Task: estimate the rev-vdW-DF2 result for the reaction 4.362 W(s) + N2O(g) → 0.02128 W17O47(s) + 2 W2N(s) (remark: not checked against measurements).
Answer: reaction energy from total electronic energies -4.98 eV, Gibbs free energy change at 200 °C for gaseous reactants and products each at 1 bar -4.14 eV, Gibbs free energy change at 300 °C for gaseous reactants and products each at 1 bar -3.96 eV and Gibbs free energy change at 400 °C for gaseous reactants and products each at 1 bar -3.78 eV

Task: estimate the RPBE//rev-vdW-DF2 result for the reaction TiCpCl3(g) + 3 Al(C2H5)3(g) → TiAl(s) + AlCp(g) + AlCl3(g) + 9 C2H4(g) + 9/2 H2(g) (remark: this method missed its lab check, putting depositions too far uphill).
Answer: reaction energy from total electronic energies 8.39 eV, Gibbs free energy change at 200 °C for gaseous reactants and products each at 1 bar -0.05 eV, Gibbs free energy change at 300 °C for gaseous reactants and products each at 1 bar -1.53 eV and Gibbs free energy change at 400 °C for gaseous reactants and products each at 1 bar -2.99 eV

Task: estimate the RPBE//rev-vdW-DF2 result for the reaction Ni(tmeda)Cl2(g) + 2 Zn(C2H5)2(g) → Ni(s) + 2 Zn(C2H5)Cl(g) + 3/2 C2H4(g) + 1/2 C2H6(g) + 2 C2H2(g) + 2 HCN(g) + 11/2 H2(g) (tmeda: tetramethylethylenediamine) (remark: this method missed its lab check, putting depositions too far uphill).
Answer: reaction energy from total electronic energies 7.43 eV, Gibbs free energy change at 200 °C for gaseous reactants and products each at 1 bar -1.61 eV, Gibbs free energy change at 300 °C for gaseous reactants and products each at 1 bar -3.15 eV and Gibbs free energy change at 400 °C for gaseous reactants and products each at 1 bar -4.70 eV

Q: What does rev-vdW-DF2 give for the reaction Co(acac)2(g) + 16/3 O3(g) → Co(s) + 10 CO2(g) + 7 H2(g) (acac: acetylacetonate) (remark: this method missed its lab check, putting depositions too far uphill)?
A: The reaction energy from total electronic energies is -37.35 eV, the Gibbs free energy change at 200 °C for gaseous reactants and products each at 1 bar is -44.92 eV, the Gibbs free energy change at 300 °C for gaseous reactants and products each at 1 bar is -46.26 eV and the Gibbs free energy change at 400 °C for gaseous reactants and products each at 1 bar is -47.61 eV.

Task: estimate the rev-vdW-DF2 result for the reaction Co(tmeda)Cl2(g) + 5/2 Al(CH3)2Cl(g) → CoAl(s) + 3/2 AlCl3(g) + 9/2 C2H2(g) + 2 HCN(g) + 10 H2(g) (tmeda: tetramethylethylenediamine) (remark: this method missed its lab check, putting depositions too far uphill).
Answer: reaction energy from total electronic energies 15.46 eV, Gibbs free energy change at 200 °C for gaseous reactants and products each at 1 bar 4.05 eV, Gibbs free energy change at 300 °C for gaseous reactants and products each at 1 bar 2.19 eV and Gibbs free energy change at 400 °C for gaseous reactants and products each at 1 bar 0.30 eV

Task: estimate the RPBE//rev-vdW-DF2 result for the reaction Cu(hfac)(cod)(g) + 3/2 [Al(N(CH3)2)3]2(g) + 7/2 H2(g) → CuAl2(s) + Al(N(CH3)2)2(hfac)(g) + cod(g) + 7 HN(CH3)2(g) (cod: 1,5-cyclooctadiene, hfac: hexafluoroacetylacetonate) (remark: this method missed its lab check, putting depositions too far uphill).
Answer: reaction energy from total electronic energies -0.74 eV, Gibbs free energy change at 200 °C for gaseous reactants and products each at 1 bar -3.46 eV, Gibbs free energy change at 300 °C for gaseous reactants and products each at 1 bar -4.12 eV and Gibbs free energy change at 400 °C for gaseous reactants and products each at 1 bar -4.76 eV

Task: estimate the r²SCAN+rVV10//rev-vdW-DF2 result for the reaction 6/13 ZrAl3(s) + Al(CH3)2Cl(g) → 0.5128 Al4C3(s) + 1/3 AlCl3(s) + 6/13 ZrC(s) + 3 H2(g) (remark: this method missed its lab check, putting depositions too far uphill).
Answer: reaction energy from total electronic energies -0.20 eV, Gibbs free energy change at 200 °C for gaseous reactants and products each at 1 bar -1.28 eV, Gibbs free energy change at 300 °C for gaseous reactants and products each at 1 bar -1.39 eV and Gibbs free energy change at 400 °C for gaseous reactants and products each at 1 bar -1.52 eV

Task: estimate the rev-vdW-DF2 result for the reaction Co(CH2CHCH2)(CO)3(g) + 2 SiH3N(CH3)2(g) → CoSi2(s) + 5/2 C2H2(g) + 2 HCN(g) + 3 CO(g) + 8 H2(g) (remark: this method missed its lab check, putting depositions too far uphill).
Answer: reaction energy from total electronic energies 11.85 eV, Gibbs free energy change at 200 °C for gaseous reactants and products each at 1 bar 2.33 eV, Gibbs free energy change at 300 °C for gaseous reactants and products each at 1 bar 0.69 eV and Gibbs free energy change at 400 °C for gaseous reactants and products each at 1 bar -0.96 eV